monoclinic FrRbK₂Br₃Cl (space group Pm, No. 6) was studied in PET-MAD-S 1.6 (machine-learned potential), where its isotropic shear modulus μ (Hill approximation) equals 7.42 GPa, its isotropic Young's modulus in the Voigt–Reuss–Hill (VRH) scheme equals 18.76 GPa, its maximum zone-centre vibrational frequency of the computational cell equals 128.0 1/cm, its ΔH_mix relative to FrRbK₂Cl₄ (P2/m) and FrRbK₂Br₄ (P2/m) equals 0.711 meV/atom, its ν_H equals 0.264 and its longitudinal acoustic velocity (polycrystalline average) equals 2.603 km s⁻¹.

Within PET-OMat-S (machine-learned potential), Mg3IrCu (space group Cmcm) is found to have an isotropic shear modulus μ (Hill approximation) of 28.32 GPa, an isotropic Young's modulus in the Voigt–Reuss–Hill (VRH) scheme of 75.28 GPa, a ν_H of 0.329, a longitudinal acoustic velocity (polycrystalline average) of 4.109 km s⁻¹, a shear sound speed (polycrystalline) of 2.075 km s⁻¹ and a θ_D from elastic constants of 271.5 K.

tetragonal Nb₈Pd (space group I4/mmm, No. 139) was studied in MACE-MPA-0 (machine-learned potential), where its isotropic shear modulus μ (Hill approximation) equals 33.43 GPa, its isotropic Young's modulus in the Voigt–Reuss–Hill (VRH) scheme equals 94.38 GPa, its C11 equals 257.5 GPa, its C12 equals 143.4 GPa, its C13 equals 137.8 GPa and its C33 equals 247.3 GPa.

CaYCu2Ge2 (space group P-3m1) was studied in PET-OMAD-S (machine-learned potential), where its isotropic shear modulus μ (Hill approximation) equals 39.74 GPa, its isotropic Young's modulus in the Voigt–Reuss–Hill (VRH) scheme equals 100.3 GPa, its C11 equals 155.8 GPa, its C12 equals 49.71 GPa, its C13 equals 50.85 GPa and its C33 equals 69.13 GPa.

InGaAlP3 (space group Cmc21) was studied in SevenNet-l3i5 (machine-learned potential), where its isotropic shear modulus μ (Hill approximation) equals 37.06 GPa, its isotropic Young's modulus in the Voigt–Reuss–Hill (VRH) scheme equals 94.07 GPa, its ν_H equals 0.269, its theoretical Vickers hardness (H_v, empirical model) equals 5.596 GPa, its longitudinal acoustic velocity (polycrystalline average) equals 5.611 km s⁻¹ and its shear sound speed (polycrystalline) equals 3.154 km s⁻¹.

Cd5STe3Se (space group Pm) was studied in Stillinger-Weber (force field), where its isotropic shear modulus μ (Hill approximation) equals 24.22 GPa, its isotropic Young's modulus in the Voigt–Reuss–Hill (VRH) scheme equals 62.11 GPa, its maximum zone-centre vibrational frequency of the computational cell equals 338.2 1/cm, its ΔH_mix relative to Cd₅STe₄ (Cm) and Cd₅SSe₄ (Cm) equals 8.078 meV/atom, its ν_H equals 0.282 and its longitudinal acoustic velocity (polycrystalline average) equals 3.740 km s⁻¹.

monoclinic Ga₂Ti₂O₇ (space group P2₁/c, No. 14) was studied in MACE-MPA-0 (machine-learned potential), where its isotropic shear modulus μ (Hill approximation) equals 24.87 GPa, its isotropic Young's modulus in the Voigt–Reuss–Hill (VRH) scheme equals 66.70 GPa, its ν_H equals 0.341, its longitudinal acoustic velocity (polycrystalline average) equals 5.096 km s⁻¹, its shear sound speed (polycrystalline) equals 2.505 km s⁻¹ and its θ_D from elastic constants equals 354.1 K.

Within PET-OMAD-S (machine-learned potential), hexagonal Sr₃AuIn₃Ge₂ (space group P6̄2m, No. 189) is found to have an isotropic shear modulus μ (Hill approximation) of 32.67 GPa, an isotropic Young's modulus in the Voigt–Reuss–Hill (VRH) scheme of 79.92 GPa, a C11 of 82.28 GPa, a C12 of 23.76 GPa, a C13 of 33.29 GPa and a C33 of 89.52 GPa.

rhombohedral perovskite potassium niobate was studied in SevenNet-0+D3(BJ) (machine-learned potential), where its isotropic shear modulus μ (Hill approximation) equals 30.17 GPa, its isotropic Young's modulus in the Voigt–Reuss–Hill (VRH) scheme equals 83.68 GPa, its ν_H equals 0.387, its longitudinal acoustic velocity (polycrystalline average) equals 6.040 km s⁻¹, its shear sound speed (polycrystalline) equals 2.595 km s⁻¹ and its θ_D from elastic constants equals 368.1 K.

Within PET-MAD-S 1.6 (machine-learned potential), tetragonal BaScAs (space group P4/nmm, No. 129) is found to have an isotropic shear modulus μ (Hill approximation) of 10.16 GPa, an isotropic Young's modulus in the Voigt–Reuss–Hill (VRH) scheme of 26.85 GPa, a C11 of 72.39 GPa, a C12 of 25.30 GPa, a C13 of 10.22 GPa and a C33 of 25.27 GPa.

Within MACE-MPA-0 (machine-learned potential), Zr3Nb3Au2 (space group R32) is found to have an isotropic shear modulus μ (Hill approximation) of 49.74 GPa, an isotropic Young's modulus in the Voigt–Reuss–Hill (VRH) scheme of 132.8 GPa, a maximum zone-centre vibrational frequency of the computational cell of 133.8 1/cm, a ΔH_mix relative to Nb₃Au (Pm3̄n) and Zr₃Au (Pm3̄n) of 36.41 meV/atom, a ν_H of 0.334 and a longitudinal acoustic velocity (polycrystalline average) of 4.410 km s⁻¹.

monoclinic ordered PbS₀.₂Se₀.₄Te₀.₄ (space group C2/m, No. 12) was studied in PET-MAD-S 1.6 (machine-learned potential), where its isotropic shear modulus μ (Hill approximation) equals 22.17 GPa, its isotropic Young's modulus in the Voigt–Reuss–Hill (VRH) scheme equals 57.12 GPa, its C11 equals 72.72 GPa, its C12 equals 25.42 GPa, its C13 equals 36.35 GPa and its C33 equals 62.89 GPa.